DFT results

Q: What does PET-OMat-S (machine-learned potential) give for NbAu2 in Fd-3m, No. 227?
A: The energy of formation is 0.29 eV per atom.

Q: What does PBEsol give for Cd2Sn2SiO8 in C2/m, No. 12 (at 7.5 GPa)?
A: The volume is 12.0 Å³ per atom.

Task: estimate the PBEsol result for HfFeAuSi2 in I-4m2, No. 119.
Answer: lowest optical phonon at the zone centre (negative if imaginary) 87.86 cm⁻¹

Q: What does PBEsol give for SrCoGaO6 in P-31m, No. 162 (remark: doubtful: two programs disagree under PBEsol)?
A: The net moment is 0.24 μB per atom.

Task: estimate the r²SCAN+D3(BJ) result for Ge3Cl8 in F-43c (at 4 GPa).
Answer: hole mass (harmonic mean over directions) 4.231 m_e

Q: What does OFR2 give for Mn5Ni in P-62m, No. 189?
A: The energy of formation is 0.04 eV per atom.

Task: estimate the r2SCAN result for Cs2KHS2O8 in C2/m, No. 12 (at the lattice parameters of Cs2KHSe2O8).
Answer: mean electron mass 0.50 electron masses

Task: estimate the LDA result for BaLa2SnO6 in P4/mmm.
Answer: density of states within about 0.2 eV of the Fermi level 0.611 states/eV per atom